## Zr4IrPt7Ag4 [C2/m], close pair
MS-B86bl results
remark: doubtful: it includes the strain energy of another functional's geometry
E_int of the pair (< 0 for attraction): 0.028 eV

## Ga11GeSe6S6 [P3], far pair
r²SCAN+rVV10 results
remark: doubtful: the reference from which the result counts may be unsound
E_int of the pair (< 0 for attraction): -0.649 eV